Computed values

triclinic Li4Mg2Sn2SeS7 (#1) was studied in SevenNet-0 (machine-learned potential), where its isotropic shear modulus μ (Hill approximation) equals 14.31 GPa, its polycrystalline Young's modulus (Hill) equals 37.42 GPa, its ω_max(Γ) of the simulation cell equals 335.4 cm^-1, its ΔE_mix vs. Pc Li2MgSnS4 and Pc Li2MgSnSe4 equals 0.228 meV atom⁻¹, its Poisson's ratio (Voigt–Reuss–Hill average) equals 0.307 and its isotropic aggregate VP equals 4.327 km/s. The neutral H_i defect in orthorhombic ZrSb (#63) (36 atoms per supercell) was studied in r2SCAN meta-GGA, where its density of electronic states g(E) within roughly 0.4 eV on either side of the Fermi level equals 0.515 states/eV per atom. A slab model of the (10-10) surface of TiTaAl (ca. 8 Å thick) was studied in HSE06 hybrid DFT, where its density of electronic states g(E) within roughly 0.2 eV on either side of the Fermi level equals 0.595 states/eV per atom. The neutral Hg_S defect (next to 4 Zn) in tetragonal ordered Hg0.2Zn0.8S (#82) (30-atom host supercell, chemical potentials taken from the elemental phases) was studied in r2SCAN meta-GGA, where its energy of formation equals 5.00 eV. S substituting for O (site 2 of 3) in Sr2SnO4 (P42/ncm) (1 in 16) was studied in r²SCAN+rVV10, where its substitution energy equals 4.05 eV. monoclinic Ba3Ga2 (#15) was studied in r2SCAN meta-GGA, where its E_form equals -0.40 eV per atom. rhombohedral V2ZnN(11-20) (#166) (slab thickness = 7.1 Å) was studied in DFT (PBEsol), where its surface energy σ equals 2.54 J/m². Within DFT (PBEsol), a slab model of the (11-20) surface of WTi2VC4 (t ≈ 8 Å, outermost Ti atoms replaced with Nb) is found to have an average distance from each atom to its closest neighbor of 2.055 Å, a distance between the outermost atomic planes of 6.314 Å and a distance from a substituent to the closest unsubstituted atom of the slab of 2.058 Å. rhombohedral SrLa2ZrO6 (#146) was studied in SevenNet-l3i5 (machine-learned potential), where its bulk modulus equals 101 GPa. Within r2SCAN meta-GGA, the (100) surface of CoPt2Cu4 (Immm) (4.0 Å film) is found to have an average distance from each atom to its closest neighbor of 2.477 Å, an extent of the slab's atomic coordinates along the surface normal of 2.613 Å and a smallest interatomic separation of 2.181 Å. Within PBEsol+SOC, the (110) surface of Co3Zn (P4/mmm) (3.6 Å film) is found to have a WF of 4.55 eV. Within PET-OMat-S (machine-learned potential), orthorhombic Zr3TiFe4H4 (#42) is found to have a bulk modulus of 133 GPa. Within r2SCAN meta-GGA, a slab model of the (010) surface of CaMg2Cu2 (~9 Å thick, indexed on the ordered crystal's axes, outermost Mg replaced by Hg) is found to have a density of electronic states g(E) within roughly 0.2 eV on either side of the Fermi level of 0.531 states/eV per atom. tetragonal RhAl4Ge(110) (#141) (slab thickness = 4.2 Å) was studied in DFT (PBEsol) (remark: doubtful), where its density of electronic states g(E) within roughly 0.2 eV on either side of the Fermi level equals 0.379 states/eV per atom. Within DFT (PBEsol), the Si_As defect in cubic Fe3As (#223) (1 out of 8) is found to have a density of electronic states g(E) within roughly 0.4 eV on either side of the Fermi level of 0.687 states/eV per atom, a spin polarization near EF of -28.38 % and a maximum atom-resolved spin moment of 2.285 μ_B. Within r²SCAN+rVV10, the (10-10) surface of AgCuF6 (R-3) (4.5 Å film) (remark: doubtful: it includes the strain energy of another functional's geometry) is found to have a surface energy σ of 0.66 J/m².